First-principles data

We ran vdW-DF-cx on the (11-20) surface of PbSnSSe (R3m) (6.3 Å film) and found that its ionization energy is 4.24 eV. Measurements on SnS (Pnma) find an ionisation energy of 4.71 eV (single crystal, 300 K, XPS). We ran DFT (LDA) on the (010) face of tin monosulfide (Pnma) (6.0 Å thick) and found that its ionization energy is 5.17 eV. When the (010) face of tantalum pentoxide (Cmmm) (13.0 Å thick) is calculated with HSE06@PBE, the ionization energy is 6.82 eV. When the (10-10) face of ClHLi<sub>2</sub> (R-3m) (3.8 Å thick) is calculated with DFT-PBEsol, the ionization energy is 5.53 eV. When the (010) surface of Si2N2O (Cmc21) (5.5 Å film) is calculated with PBE0@PBE, the ionization energy is 7.70 eV. We ran DFT-PBEsol on the (001) face of rock-salt rubidium chloride (Fm-3m) (13.1 Å thick) and found that its ionization energy is 6.05 eV. Experimentally, AlSb (phase not stated) has an ionisation energy of 5.22 eV (photothreshold). We ran AM05 on the (10-10) face of wurtzite aluminum antimonide (P6<sub>3</sub>mc) (15.0 Å thick) and found that its ionization energy is 4.63 eV. We ran DFT-PBE on the (100) face of t-zirconia (7.1 Å thick) and found that its ionization energy is 5.67 eV.